* ferroelectric orthorhombic hafnium(IV) oxide, silicon–carbon complex (SiHf–CO), charge -1, spin 1/2, on the O site with 4 Hf at a mean 2.18 Å, about C1 symmetry, nucleus: Hf with 6 O at 2.04 to 2.25 Å and 1 C at 2.32 Å, 2.32 Å from the atom with the most spin: PBEsol on HSE06 geometries (remark: this charge is never the stable one; the electron may be partly the host's own; the isotropic part lacks core polarization) isotropic hyperfine coupling constant of ¹⁷⁷Hf 33.6 MHz, ¹⁷⁷Hf anisotropic hyperfine parameter b (A∥ = a + 2b) 5.50 MHz
* adsorbate-free cubic-phase TaN(100) with structural distortion, C atom (bonded to 3 H and Pt; C-Pt 2.12 Å) of intact adsorbed Pt(MeCp)Me3, adsorbed at a surface density of 0.65 × 10¹⁴ per cm²: r2SCAN+rVV10 (remark: the thin slab distorts; the surface is metastable, as it has a lower form; partly dissociated, with a bond stretched by over 18%) d_min(C–H) 1.09 Å, C-H bond length (max) 1.11 Å, height above the topmost non-hydrogen atom of the adsorbate-free surface 2.4 Å
* a-In-Zn-O (cation ratio In:Zn = 1:1), O atom (bonded to 3 In and 1 Zn; 3.04 Å from the defect) at interstitial H (charge +1; as a hydroxyl; nearest metals In at 2.6 Å, In at 2.7 Å, In at 2.7 Å, In at 2.8 Å and In at 2.9 Å): r2SCAN (remark: not checked against measurements; a learned potential made the glass; without the cell's charged background, about 0.2 eV higher per unit of positive charge; with the core hole its sign may differ) initial-state oxygen 1s core-electron binding energy minus its mean value in the film without defects 0.13 eV, initial-state chemical shift of the O 1s XPS binding energy from the same atom's defect-free value -0.03 eV
* β-gallium sesquioxide [C2/m], magnesium–fluorine complex (MgGa–FO), charge +1, spin 1/2, on the O site with 3 Ga at a mean 1.91 Å and the Ga site with 6 O at a mean 2.00 Å, about C1 symmetry, nucleus: O with 2 Ga at 1.92 to 2.11 Å and 1 Mg at 2.13 Å, with the most spin: HSE06 ¹⁷O A-tensor eigenvalue of smallest magnitude 75.3 MHz, intermediate-magnitude principal value of the ¹⁷O hyperfine tensor 77.5 MHz, ¹⁷O HFC principal value A_ii (greatest in magnitude) -311 MHz, core-polarisation term of the isotropic ¹⁷O HFCC 110 MHz
* Nb at the coincidence interface of Rh(111) with Ti-terminated TiN(111), one solute atom per 1.00 nm², matched at 16:13 surface cells, rotated by 13.9°, TiN strained by -0.4% and -0.4%: RPBE (remark: not checked against measurements; an idealized interface, with no sites tried inside the TiN) E_seg at the most favorable segregation site, relative to a substitutional site in bulk Rh (negative if bound) 0.14 eV
* antipolar Pbca-ZrO₂ with 12.5% of the host cations replaced by aluminum and 3.12% of the oxygen sites left vacant to compensate, ε_xx = ε_yy = +2% referred to the polar phase's (111) plane, this phase's own lowest-energy orientation, one SQS realization, Zr₂₈Al₄O₆₂: HSE06 on r2SCAN+rVV10 geometries (remark: not checked against measurements; the polar phase is strongly distorted; the antipolar phase is strongly distorted) energy relative to the polar orthorhombic Pca2_1 film 39.0 meV per formula unit
* cassiterite (tin(IV) oxide), indium–gallium complex (InSn–GaSn), charge -1, spin 1/2, about Cs symmetry, nucleus: Sn with 6 O at 2.01 to 2.16 Å, 2.16 Å from the atom with the most spin: HSE06 (remark: the isotropic part lacks core polarization) A(¹¹⁹Sn) principal value (smallest in magnitude) 131 MHz, intermediate-magnitude principal value of the ¹¹⁹Sn hyperfine tensor 136 MHz, largest-magnitude principal value of the ¹¹⁹Sn hyperfine tensor 154 MHz
* alpha-tin(II) oxide, vacancy–indium complex (VO–InSn), charge -1, atom: In with 3 O at 2.35 to 2.38 Å, part of the defect: r2SCAN (remark: the vacancy's electrons may be shared out unevenly) In Bader charge q (ground state) 0.69 e
* α-cristobalite SiO2(101) with 4.9 single silanols per nm², band of the O-H stretch of OH bonded to Hf (one mode per cell) at the reacting site after the step O-Hf(OMe)3* + H2O → O-Hf(OH)(OMe)2* + MeOH (earlier: Hf(OMe)4 monomer binds at O-H and loses OMe as MeOH), 1.6 nm² cell: PBEsol (remark: not checked against measurements; the product may have lower forms) absolute IR intensity A per cell (E-field perpendicular to the surface) 18 km/mol
* decomposition of surface-bound MoF₅ to surface-bound MoF₄ and F on Mo(110) with 10.7 coadsorbed NH per nm², supercell area of 1.12 nm²: harmonic transition-state theory on RPBE//rev-vdW-DF2 (remark: the layer rearranges into a higher form than its reference, and a lower one may exist; an adsorbed state may be short-lived; it may split as it lands; the barrier may be too high, as the path starts above the reactants' lowest state; the saddle has no imaginary mode on a rigid slab; may be too fast, as any rise to the separated fragments isn't counted) 200 °C forward rate constant, log10(k/s⁻¹) 7.0, 300 °C forward rate constant, log10(k/s⁻¹) 8.0, 400 °C forward rate constant, log10(k/s⁻¹) 8.8
* a Ga vacancy near the interface of pseudomorphic Al0.5Ga0.5N on GaN(0001), 1.6 Å into the GaN from interface 2, the N face, (000-1), of GaN against Al0.5Ga0.5N, at a site bonded to 4 N: HISS (remark: one site in one model; a metastable level in HSE06; the defect moves or rebonds away from this site; not converged with the cell's size; the same calculation in HSE06 missed its lab check) thermodynamic charge transition level ε(+3/+2) referenced to the GaN valence band maximum 1.33 eV
* amorphous In-Ga-Zn-O (In:Ga:Zn = 3:2:1), H atom (of a hydroxyl; nearest O at 0.983 and 1.74 Å; its O has Zn at 1.93 Å (which has 4 O), Zn at 1.94 Å (4 O)) at interstitial H (charge +1; as a hydroxyl; nearest metals Zn at 2.4 Å, Ga at 2.5 Å, Zn at 2.5 Å, In at 2.9 Å and In at 3.1 Å): r2SCAN (remark: such values missed their lab check, which had only other elements; a learned potential made the glass) electric quadrupole coupling constant C_Q of the ²H nucleus 0.231 MHz, η (EFG) 0.09
* Ti₂CN [I4₁/amd], germanium diffusion by exchange with a vacancy, ordered-alloy cell, substitutional defect at Ti as a complex with a Ti monovacancy: optB86b-vdW on r2SCAN geometries (remark: not checked against measurements; activation energies built on it missed their lab check) migration barrier in all three dimensions 3.96 eV, highest transition-state energy among the impurity hops, referenced to the ground-state impurity–vacancy complex 1.75 eV
* the gas-phase dissociative electron attachment e⁻ + TiH(iPr)3 → TiH(iPr)2 + iPr⁻: ωB97M-V//ωB97X-D3(BJ) (remark: not checked against measurements) reaction threshold energy from thermochemistry at 0 K 2.55 eV
* hydroxylated (0001) surface of hexagonal La₂O₃ with 10.0 OH groups per square nanometer, band of the bend of OH bonded to three La (the 4th highest in wavenumber of 4 such; one mode per cell) at the reacting site before the step O-H* + HfCl4 → O-HfCl3* + HCl, 1.2 nm² surface cell: PBEsol (remark: such values missed their lab check in r2SCAN+rVV10; one of several forms of this termination) harmonic frequency 514 1/cm
* Ge_Hf defect near the interface between amorphous HfO₂ and the amorphous SiO₂ beneath it, site in the amorphous HfO₂ film, 0.1 Å off interface 2, CN = 7 (O): HISS (remark: one site in one model; a metastable level in HSE06; includes a wider rearrangement of the stack; involves a charge at which the stack's own anions bond to each other; not converged with the cell's size; the same calculation in HSE06 missed its lab check) +2/+1 CTL referenced to the VBM of amorphous HfO₂ 2.43 eV